DFT results

We ran GGA-PBEsol on V3SnC2 in P63/mmc (on the lattice of V3AlC2) and found that its ρ(300 K) is 31 μΩ·cm.

When MgHfRuRh in F-43m is calculated with GGA-PBEsol, the ρ(300 K) is 9 μΩ·cm.

When Y3ZnIn2Al3 in P-62m is calculated with r2SCAN meta-GGA, the ρ(300 K) is 33 μΩ·cm.

We ran r2SCAN meta-GGA on TiAgZnGa in P4mm and found that its ρ(300 K) is 18 μΩ·cm.

When ZrWN2 in P-6 is calculated with GGA-PBEsol, the ρ(300 K) is 40 μΩ·cm.

We ran r2SCAN meta-GGA on Ti2W2C3 in I4/mmm and found that its ρ(300 K) is 43 μΩ·cm.

When TaNbTiSi6 in P2 is calculated with r2SCAN meta-GGA, the ρ(300 K) is 15 μΩ·cm.

We ran GGA-PBEsol on YCu4Ga2 in I4/mmm (on the lattice of YCu4Al2) and found that its ρ(300 K) is 18 μΩ·cm.